First-principles data

Within optB88-vdW, Al3In5P8 (C2/m) (remark: doubtful: it includes the strain energy of another functional's geometry) is found to have an energy of mixing from AlP and InP in the P63/mmc structure of 51.97 meV/atom.